First-principles data

Compound & Symmetry & Case & Method & Result \\
\hline
ScAgAlSn & Pmmm & on the lattice of ScAgGaSn & r2SCAN meta-GGA & mean density of states in a window of roughly ±0.2 eV centred on E$_{F}$ 0.318 states/eV per atom; average v$_{F}$ 7.725 10⁵ m/s; Drude ħω_p (rms average over x, y and z) 5.361 eV; orientation-averaged ρλ product 14.91 10⁻¹⁶ Ω m² \\
La$_{2}$Zn$_{3}$Ge (lanthanum zinc germanide) & Pmm2 & - & r²SCAN+SOC & mean density of states in a window of roughly ±0.2 eV centred on E$_{F}$ 0.833 states/eV per atom \\
CaRuZn intermetallic & Imma & - & r2SCAN meta-GGA & mean density of states in a window of roughly ±0.2 eV centred on E$_{F}$ 0.536 states/eV per atom; Drude ħω_p (rms average over x, y and z) 4.271 eV; orientation-averaged ρλ product 13.78 10⁻¹⁶ Ω m² \\
ZrVW$_{2}$ intermetallic & P4/mmm & - & r2SCAN meta-GGA & mean density of states in a window of roughly ±0.2 eV centred on E$_{F}$ 1.155 states/eV per atom; average v$_{F}$ 4.290 10⁵ m/s; Drude ħω_p (rms average over x, y and z) 6.733 eV; in-plane Drude plasma frequency 7.273 eV; unscreened plasma frequency along c 5.498 eV; orientation-averaged ρλ product 5.941 10⁻¹⁶ Ω m² \\
CuPbSeTe & Pmn21 & - & rSCAN & mean density of states in a window of roughly ±0.2 eV centred on E$_{F}$ 0.496 states/eV per atom \\
TiMoSe3Te & P3m1 & - & TM & mean density of states in a window of roughly ±0.2 eV centred on E$_{F}$ 0.348 states/eV per atom \\
LaSc3S4 & Pm-3m & +0.75% biaxial strain in the (001) plane & r2SCAN meta-GGA & mean density of states in a window of roughly ±0.2 eV centred on E$_{F}$ 0.588 states/eV per atom; total energy per atom referenced to zero strain 1.757 meV atom⁻¹; mean in-plane stress (negative in compression) 1.770 GPa \\
In$_{2}$Al$_{2}$N$_{3}$As & Pmm2 & at the lattice parameters of Ga$_{2}$Al$_{2}$N$_{3}$As & optB88-vdW & mean density of states in a window of roughly ±0.2 eV centred on E$_{F}$ 0.097 states/eV per atom \\